Computed values

hybrid DFT (HSE06) run on α-Al2O3 in R-3c, Sb on Al's site, charge -1, spin 1/2, about C3 symmetry, nucleus: Al with 6 O at 1.88 to 2.00 Å, 3.17 Å from the atom with the most spin finished: ²⁷Al nuclear quadrupole coupling constant (NQCC) = 2.56 MHz, ηQ = 0.00, net unpaired spin inside the atomic Voronoi polyhedron = 0.026 electrons, atomic p spin population ρp (PAW sphere) = 0.001 electrons, d contribution to the site's PAW-sphere spin magnetisation = 0.002 electrons
DD-PBE0 on HSE06 geometries run on wurtzite AlN in P63mc, O on N's site next to a vacancy of Al, charge -1, spin 1/2, about C1 symmetry, nucleus: Al with 4 N at 1.87 to 1.89 Å, 1.88 Å from the atom with the most spin (remark: the sign means little, as η is near 1) finished: ²⁷Al nuclear quadrupole coupling constant (NQCC) = 3.64 MHz